Calculated properties

Task: estimate the scalar-relativistic CCSD(T) result for the La–Hf pair (neutral atoms, isolated) (lowest electronic state found, relative to the separate atoms) (remark: not checked against measurements; lacks spin-orbit coupling, which matters here).
Answer: two-body interaction energy at 1.1 Å separation 195.7 eV, two-body interaction energy at 1.2 Å separation 127.8 eV, two-body interaction energy at 1.3 Å separation 84.36 eV, two-body interaction energy at 1.4 Å separation 55.48 eV, two-body interaction energy at 1.5 Å separation 36.42 eV and two-body interaction energy at 1.6 Å separation 23.52 eV

Q: What does scalar-relativistic CCSD(T) give for the Na–Fe pair (neutral atoms, isolated) (lowest electronic state found, relative to the separate atoms) (remark: not checked against measurements)?
A: The two-body interaction energy at 0.15 Å separation is 9828.0 eV, the two-body interaction energy at 0.2 Å separation is 5587.9 eV, the two-body interaction energy at 0.25 Å separation is 3511.1 eV, the two-body interaction energy at 0.3 Å separation is 2379.4 eV, the two-body interaction energy at 0.35 Å separation is 1621.9 eV and the two-body interaction energy at 0.4 Å separation is 1114.9 eV.

Q: What does scalar-relativistic CCSD(T) give for the Sb–Pt pair (neutral atoms, isolated) (lowest electronic state found, relative to the separate atoms) (remark: not checked against measurements; lacks spin-orbit coupling, which matters here)?
A: The two-body interaction energy at 2 Å separation is -0.991 eV and the two-body interaction energy at 2.2 Å separation is -2.889 eV.

Task: estimate the scalar-relativistic r2SCAN result for the Ti–Tc pair (neutral atoms, isolated) (lowest electronic state found, relative to the separate atoms) (remark: not checked against measurements).
Answer: two-body interaction energy at 0.25 Å separation 9786.4 eV, two-body interaction energy at 0.3 Å separation 6521.4 eV, two-body interaction energy at 0.35 Å separation 4369.0 eV, two-body interaction energy at 0.4 Å separation 3034.9 eV, two-body interaction energy at 0.45 Å separation 2181.7 eV and two-body interaction energy at 0.5 Å separation 1603.4 eV

Q: What does scalar-relativistic LDA give for the Hf–Au pair (neutral atoms, isolated) (lowest electronic state found, relative to the separate atoms) (remark: not checked against measurements; lacks spin-orbit coupling, which matters here)?
A: The two-body interaction energy at 1.1 Å separation is 180.6 eV, the two-body interaction energy at 1.2 Å separation is 112.1 eV, the two-body interaction energy at 1.3 Å separation is 69.93 eV, the two-body interaction energy at 1.4 Å separation is 43.31 eV, the two-body interaction energy at 1.5 Å separation is 26.25 eV and the two-body interaction energy at 1.6 Å separation is 15.30 eV.

Q: What does scalar-relativistic LDA give for the O–K pair (neutral atoms, isolated) (lowest electronic state found, relative to the separate atoms) (remark: not checked against measurements)?
A: The two-body interaction energy at 0.35 Å separation is 990.4 eV, the two-body interaction energy at 0.4 Å separation is 719.4 eV, the two-body interaction energy at 0.45 Å separation is 540.9 eV, the two-body interaction energy at 0.5 Å separation is 412.8 eV, the two-body interaction energy at 0.6 Å separation is 233.6 eV and the two-body interaction energy at 0.7 Å separation is 129.2 eV.

Q: What does scalar-relativistic PBE0 give for the He–Zn pair (neutral atoms, isolated) (lowest electronic state found, relative to the separate atoms) (remark: not checked against measurements)?
A: The two-body interaction energy at 0.6 Å separation is 79.69 eV, the two-body interaction energy at 0.7 Å separation is 48.95 eV, the two-body interaction energy at 0.8 Å separation is 30.50 eV, the two-body interaction energy at 0.9 Å separation is 19.33 eV, the two-body interaction energy at 1 Å separation is 12.55 eV and the two-body interaction energy at 1.1 Å separation is 8.409 eV.

Q: What does scalar-relativistic PBE0 give for the Se–Cd pair (neutral atoms, isolated) (lowest electronic state found, relative to the separate atoms) (remark: not checked against measurements)?
A: The two-body interaction energy at 0.7 Å separation is 789.9 eV, the two-body interaction energy at 0.8 Å separation is 486.4 eV, the two-body interaction energy at 0.9 Å separation is 297.5 eV, the two-body interaction energy at 1 Å separation is 182.0 eV, the two-body interaction energy at 1.1 Å separation is 113.0 eV and the two-body interaction energy at 1.2 Å separation is 71.40 eV.

Task: estimate the scalar-relativistic ωB97M-V result for an isolated pair of neutral Mg and Tl atoms (lowest electronic state found, relative to the separate atoms) (remark: not checked against measurements; lacks spin-orbit coupling, which matters here).
Answer: two-body interaction energy at 1.5 Å separation 17.81 eV, two-body interaction energy at 1.6 Å separation 12.64 eV, two-body interaction energy at 1.8 Å separation 6.349 eV, two-body interaction energy at 2 Å separation 3.089 eV, two-body interaction energy at 2.2 Å separation 1.374 eV and two-body interaction energy at 2.4 Å separation 0.480 eV

Q: What does scalar-relativistic PBE0 give for an isolated pair of neutral Mn and Zr atoms (lowest electronic state found, relative to the separate atoms) (remark: not checked against measurements)?
A: The two-body interaction energy at 2 Å separation is -0.879 eV.

Q: What does scalar-relativistic Hartree-Fock give for an isolated pair of neutral He and Sr atoms (lowest electronic state found, relative to the separate atoms) (remark: not checked against measurements)?
A: The two-body interaction energy at 3.5 Å separation is 0.112 eV and the two-body interaction energy at 3.75 Å separation is 0.075 eV.

Q: What does scalar-relativistic LDA give for an isolated pair of neutral Sc and Pb atoms (lowest electronic state found, relative to the separate atoms) (remark: not checked against measurements)?
A: The two-body interaction energy at 0.3 Å separation is 9704.3 eV, the two-body interaction energy at 0.35 Å separation is 6512.8 eV, the two-body interaction energy at 0.4 Å separation is 4478.2 eV, the two-body interaction energy at 0.45 Å separation is 3168.9 eV, the two-body interaction energy at 0.5 Å separation is 2310.5 eV and the two-body interaction energy at 0.6 Å separation is 1301.5 eV.

Q: What does scalar-relativistic ωB97M-V give for the O–Cd pair (neutral atoms, isolated) (lowest electronic state found, relative to the separate atoms) (remark: not checked against measurements)?
A: The two-body interaction energy at 1.1 Å separation is 33.54 eV, the two-body interaction energy at 1.2 Å separation is 20.00 eV, the two-body interaction energy at 1.3 Å separation is 11.44 eV, the two-body interaction energy at 1.4 Å separation is 6.074 eV, the two-body interaction energy at 1.5 Å separation is 2.795 eV and the two-body interaction energy at 1.6 Å separation is 0.885 eV.

Q: What does scalar-relativistic PBE0 give for an isolated pair of neutral Sc and W atoms (lowest electronic state found, relative to the separate atoms) (remark: not checked against measurements; lacks spin-orbit coupling, which matters here)?
A: The two-body interaction energy at 1 Å separation is 133.3 eV, the two-body interaction energy at 1.1 Å separation is 82.31 eV, the two-body interaction energy at 1.2 Å separation is 50.65 eV, the two-body interaction energy at 1.3 Å separation is 30.37 eV, the two-body interaction energy at 1.4 Å separation is 17.55 eV and the two-body interaction energy at 1.5 Å separation is 9.660 eV.

Q: What does scalar-relativistic r2SCAN give for the Se–Sr pair (neutral atoms, isolated) (lowest electronic state found, relative to the separate atoms) (remark: not checked against measurements)?
A: The two-body interaction energy at 0.3 Å separation is 8259.3 eV, the two-body interaction energy at 0.35 Å separation is 5585.7 eV, the two-body interaction energy at 0.4 Å separation is 3870.6 eV, the two-body interaction energy at 0.45 Å separation is 2771.1 eV, the two-body interaction energy at 0.5 Å separation is 2057.1 eV and the two-body interaction energy at 0.6 Å separation is 1126.0 eV.

Q: What does scalar-relativistic LDA give for the Rb–Sr pair (neutral atoms, isolated) (lowest electronic state found, relative to the separate atoms) (remark: not checked against measurements)?
A: The two-body interaction energy at 0.3 Å separation is 8893.2 eV, the two-body interaction energy at 0.35 Å separation is 5966.2 eV, the two-body interaction energy at 0.4 Å separation is 4144.7 eV, the two-body interaction energy at 0.45 Å separation is 3009.8 eV, the two-body interaction energy at 0.5 Å separation is 2222.0 eV and the two-body interaction energy at 0.6 Å separation is 1193.9 eV.

Task: estimate the scalar-relativistic LDA result for the Mn–La pair (neutral atoms, isolated) (lowest electronic state found, relative to the separate atoms) (remark: not checked against measurements).
Answer: two-body interaction energy at 0.7 Å separation 638.7 eV, two-body interaction energy at 0.8 Å separation 380.2 eV, two-body interaction energy at 0.9 Å separation 223.4 eV, two-body interaction energy at 1 Å separation 131.1 eV, two-body interaction energy at 1.1 Å separation 77.15 eV and two-body interaction energy at 1.2 Å separation 44.85 eV

Task: estimate the scalar-relativistic ωB97M-V result for the Cl–Ba pair (neutral atoms, isolated) (lowest electronic state found, relative to the separate atoms) (remark: not checked against measurements).
Answer: two-body interaction energy at 1.2 Å separation 83.84 eV, two-body interaction energy at 1.3 Å separation 57.02 eV, two-body interaction energy at 1.4 Å separation 38.76 eV, two-body interaction energy at 1.5 Å separation 25.90 eV, two-body interaction energy at 1.6 Å separation 16.89 eV and two-body interaction energy at 1.8 Å separation 5.872 eV

Task: estimate the scalar-relativistic LDA result for the Cr–Rb pair (neutral atoms, isolated) (lowest electronic state found, relative to the separate atoms) (remark: not checked against measurements).
Answer: two-body interaction energy at 0.6 Å separation 845.2 eV, two-body interaction energy at 0.7 Å separation 506.0 eV, two-body interaction energy at 0.8 Å separation 307.4 eV, two-body interaction energy at 0.9 Å separation 188.2 eV, two-body interaction energy at 1 Å separation 119.5 eV and two-body interaction energy at 1.1 Å separation 77.07 eV

Task: estimate the scalar-relativistic Hartree-Fock result for the Mo–Pd pair (neutral atoms, isolated) (lowest electronic state found, relative to the separate atoms) (remark: not checked against measurements).
Answer: two-body interaction energy at 0.3 Å separation 11341.0 eV, two-body interaction energy at 0.35 Å separation 7800.1 eV, two-body interaction energy at 0.4 Å separation 5401.4 eV, two-body interaction energy at 0.45 Å separation 3817.8 eV, two-body interaction energy at 0.5 Å separation 2790.5 eV and two-body interaction energy at 0.6 Å separation 1595.8 eV

Q: What does scalar-relativistic ωB97M-V give for the B–Br pair (neutral atoms, isolated) (lowest electronic state found, relative to the separate atoms) (remark: not checked against measurements)?
A: The two-body interaction energy at 0.125 Å separation is 8360.9 eV, the two-body interaction energy at 0.15 Å separation is 6032.2 eV, the two-body interaction energy at 0.2 Å separation is 3448.9 eV, the two-body interaction energy at 0.25 Å separation is 2185.0 eV, the two-body interaction energy at 0.3 Å separation is 1496.0 eV and the two-body interaction energy at 0.35 Å separation is 1062.3 eV.

Q: What does scalar-relativistic CCSD(T) give for the H–Zr pair (neutral atoms, isolated) (lowest electronic state found, relative to the separate atoms) (remark: not checked against measurements)?
A: The two-body interaction energy at 0.25 Å separation is 529.6 eV, the two-body interaction energy at 0.3 Å separation is 366.4 eV, the two-body interaction energy at 0.35 Å separation is 265.4 eV, the two-body interaction energy at 0.4 Å separation is 196.8 eV, the two-body interaction energy at 0.45 Å separation is 147.6 eV and the two-body interaction energy at 0.5 Å separation is 111.5 eV.

Task: estimate the scalar-relativistic r2SCAN result for the N–I pair (neutral atoms, isolated) (lowest electronic state found, relative to the separate atoms) (remark: not checked against measurements).
Answer: two-body interaction energy at 0.2 Å separation 6935.2 eV, two-body interaction energy at 0.25 Å separation 4286.9 eV, two-body interaction energy at 0.3 Å separation 2822.4 eV, two-body interaction energy at 0.35 Å separation 1967.2 eV, two-body interaction energy at 0.4 Å separation 1425.7 eV and two-body interaction energy at 0.45 Å separation 1049.8 eV

Task: estimate the scalar-relativistic LDA result for the S–Ar pair (neutral atoms, isolated) (lowest electronic state found, relative to the separate atoms) (remark: not checked against measurements).
Answer: two-body interaction energy at 2.8 Å separation -0.054 eV, two-body interaction energy at 3 Å separation -0.083 eV and two-body interaction energy at 3.25 Å separation -0.077 eV